Q: What does DFT (PBEsol) give for the (100) surface of tetragonal ZrVAg [P4/nmm] (10.7 Å thick film)?
A: The electronic DOS in a window of about ±0.2 eV centered on the Fermi energy is 1.091 states/eV per atom.

Q: What does DFT (r2SCAN) give for orthorhombic Nb5Ge [Cmmm]?
A: The electronic DOS in a window of about ±0.2 eV centered on the Fermi energy is 0.753 states/eV per atom.

Task: estimate the DFT (PBEsol) result for the (10-10) surface of hexagonal Ti6GeSi2 [P-62m] (11.9 Å thick film).
Answer: electronic DOS in a window of about ±0.2 eV centered on the Fermi energy 0.985 states/eV per atom

Task: estimate the r2SCAN+rVV10 result for cubic TaMnCo2 [Fm-3m].
Answer: electronic DOS in a window of about ±0.2 eV centered on the Fermi energy 0.452 states/eV per atom, avg. Fermi velocity vF 3.732 10⁵ m/s, electron spin polarization in an energy window around EF 79.41 % and largest local spin magnetic moment μ_spin 3.623 Bohr magnetons

Task: estimate the r2SCAN+rVV10 result for the (110) surface of MoRh2Zn [P4/mmm] (5.9 Å film).
Answer: electronic DOS in a window of about ±0.2 eV centered on the Fermi energy 0.977 states/eV per atom

Q: What does hybrid DFT (HSE06) give for the (001) surface of orthorhombic La2Au4Ag3 [Fmmm] (7.2 Å thick film) (remark: doubtful)?
A: The electronic DOS in a window of about ±0.2 eV centered on the Fermi energy is 0.389 states/eV per atom.

Task: estimate the hybrid DFT (HSE06) result for the (110) surface of tetragonal Sc5CuZn4 [P4/mmm] (9.3 Å thick film).
Answer: electronic DOS in a window of about ±0.2 eV centered on the Fermi energy 0.766 states/eV per atom

Task: estimate the DFT (PBEsol) result for a film with its surfaces parallel to the (110) planes of YAu2In (about 7 Å thick, with mercury in place of the outermost gold) (remark: doubtful).
Answer: electronic DOS in a window of about ±0.2 eV centered on the Fermi energy 0.764 states/eV per atom

Task: estimate the hybrid DFT (HSE06) result for a film with its surfaces parallel to the (11-20) planes of MgYAu4Zn2 (about 9 Å thick, with cadmium in place of the outermost gold).
Answer: electronic DOS in a window of about ±0.2 eV centered on the Fermi energy 0.323 states/eV per atom

Task: estimate the hybrid DFT (HSE06) result for the (001) surface of tetragonal MgAgBi [P4/nmm] (13.7 Å thick film).
Answer: electronic DOS in a window of about ±0.2 eV centered on the Fermi energy 0.150 states/eV per atom

Task: estimate the HSE12s result for the (110) surface of cubic MgScAu2 [Fm-3m] (9.3 Å thick film).
Answer: electronic DOS in a window of about ±0.2 eV centered on the Fermi energy 0.458 states/eV per atom

Task: estimate the hybrid DFT (HSE06) result for rhombohedral ordered YTe0.5S0.5 [R3m].
Answer: electronic DOS in a window of about ±0.2 eV centered on the Fermi energy 0.148 states/eV per atom

Q: What does hybrid DFT (HSE06) give for the (110) surface of B19 WIr [Pmma] (5.9 Å film)?
A: The electronic DOS in a window of about ±0.2 eV centered on the Fermi energy is 0.521 states/eV per atom.

Task: estimate the DFT (r2SCAN) result for the (10-10) surface of trigonal Pd2Ga2Al [P-3m1] (11.0 Å thick film).
Answer: electronic DOS in a window of about ±0.2 eV centered on the Fermi energy 0.370 states/eV per atom

Task: estimate the DFT (PBEsol) result for the (10-10) surface of rhombohedral PtNi3 [R-3m] (5.3 Å thick film).
Answer: electronic DOS in a window of about ±0.2 eV centered on the Fermi energy 1.729 states/eV per atom, electron spin polarization in an energy window around EF -71.29 % and largest local spin magnetic moment μ_spin 0.856 Bohr magnetons

Q: What does DFT (PBEsol) give for the (010) surface of monoclinic V2Ti2O7 [C2/m] (8.6 Å thick film)?
A: The electronic DOS in a window of about ±0.2 eV centered on the Fermi energy is 0.544 states/eV per atom, the electron spin polarization in an energy window around EF is 94.35 % and the largest local spin magnetic moment μ_spin is 1.595 Bohr magnetons.

Q: What does hybrid DFT (HSE06) give for tetragonal CoPtCu [I4mm]?
A: The electronic DOS in a window of about ±0.2 eV centered on the Fermi energy is 0.279 states/eV per atom, the electron spin polarization in an energy window around EF is -18.10 % and the largest local spin magnetic moment μ_spin is 2.319 Bohr magnetons.

Task: estimate the DFT (PBEsol) result for the (10-10) surface of hexagonal Hf5MoN6 [P-62m] (9.2 Å thick film).
Answer: electronic DOS in a window of about ±0.2 eV centered on the Fermi energy 0.488 states/eV per atom

Task: estimate the DFT (r2SCAN) result for tetragonal CaMgY2 [P4/mmm].
Answer: electronic DOS in a window of about ±0.2 eV centered on the Fermi energy 1.026 states/eV per atom and avg. Fermi velocity vF 1.971 10⁵ m/s

Q: What does HISS give for the (110) surface of Zr4CrZn3 [P4/mmm] (6.9 Å film)?
A: The electronic DOS in a window of about ±0.2 eV centered on the Fermi energy is 0.370 states/eV per atom, the electron spin polarization in an energy window around EF is 17.14 % and the largest local spin magnetic moment μ_spin is 3.670 Bohr magnetons.

Task: estimate the DFT (r2SCAN) result for the (110) surface of tetragonal TaNiAl2 [P4/mmm] (4.0 Å thick film).
Answer: electronic DOS in a window of about ±0.2 eV centered on the Fermi energy 0.413 states/eV per atom

Task: estimate the DFT (PBEsol) result for the (10-10) surface of rhombohedral Ta2NbP3 [R32] (9.9 Å thick film) (remark: doubtful: the average over energy may be far from the value at the Fermi level itself, and can even change the other way).
Answer: electronic DOS in a window of about ±0.2 eV centered on the Fermi energy 0.495 states/eV per atom

Q: What does DFT (r2SCAN) give for the (0001) surface of CrPd3Cu3 [P63/m] (4.4 Å film) (remark: not the ground state)?
A: The electronic DOS in a window of about ±0.2 eV centered on the Fermi energy is 0.710 states/eV per atom, the electron spin polarization in an energy window around EF is 50.51 % and the largest local spin magnetic moment μ_spin is 3.660 Bohr magnetons.

Task: estimate the hybrid DFT (HSE06) result for the (10-10) surface of MgY2Rh3 [P-3m1] (12.1 Å film) (remark: doubtful).
Answer: electronic DOS in a window of about ±0.2 eV centered on the Fermi energy 0.241 states/eV per atom

Q: What does DFT (PBEsol) give for the (101) surface of tetragonal Mg2Y3Sc [P4/mmm] (7.0 Å thick film)?
A: The electronic DOS in a window of about ±0.2 eV centered on the Fermi energy is 1.570 states/eV per atom.

Q: What does DFT-LDA give for the (010) surface of orthorhombic TaWMo2 [Immm] (11.2 Å thick film)?
A: The electronic DOS in a window of about ±0.2 eV centered on the Fermi energy is 0.748 states/eV per atom.

Task: estimate the DFT (r2SCAN) result for rhombohedral VGaO2 [R-3m].
Answer: electronic DOS in a window of about ±0.2 eV centered on the Fermi energy 0.652 states/eV per atom and avg. Fermi velocity vF 2.888 10⁵ m/s

Q: What does DFT (PBEsol) give for tetragonal Hf5Mn4Ru [P4/mmm]?
A: The electronic DOS in a window of about ±0.2 eV centered on the Fermi energy is 1.011 states/eV per atom, the electron spin polarization in an energy window around EF is -57.44 %, the modulus of rigidity (Hill average) is 74.88 GPa, the isotropic Young's modulus in the Voigt–Reuss–Hill (VRH) scheme is 196.8 GPa, the second-order elastic constant C11 is 315.2 GPa and the second-order elastic constant C12 is 104.5 GPa.

Task: estimate the DFT (r2SCAN) result for AuNi3Sn3 [Cm].
Answer: electronic DOS in a window of about ±0.2 eV centered on the Fermi energy 0.440 states/eV per atom

Q: What does DFT (r2SCAN) give for the (110) surface of tetragonal AuGeP2 [I-42d] (3.9 Å thick film)?
A: The electronic DOS in a window of about ±0.2 eV centered on the Fermi energy is 0.666 states/eV per atom.

Task: estimate the DFT (PBEsol) result for the (110) surface of orthorhombic Mn2PtPd [Pmmm] (6.6 Å thick film) (remark: not the ground state).
Answer: electronic DOS in a window of about ±0.2 eV centered on the Fermi energy 0.523 states/eV per atom and electron spin polarization in an energy window around EF -28.89 %

Q: What does DFT (r2SCAN) give for tetragonal Ir3Ge [I4/mcm]?
A: The electronic DOS in a window of about ±0.2 eV centered on the Fermi energy is 0.548 states/eV per atom.